DFT results

crystal, space group, theory, result
InZnPS, R3m, DFT (r2SCAN), highest linear electro-optical (Pockels) coefficient 3.15 pm/V; (n³r)_max 59.6 pm/V; largest electro-optic n³r normalised to the permittivity along the field 5.79 pm/V
Ca2Sr2As2O, I4/mmm, r2SCAN+rVV10, root-mean-square displacement of Sr along one axis at 0 K 0.044 Å; root-mean-square displacement of Ca along one axis at 0 K 0.050 Å; root-mean-square displacement of As along one axis at 0 K 0.043 Å; root-mean-square displacement of O along one axis at 0 K 0.060 Å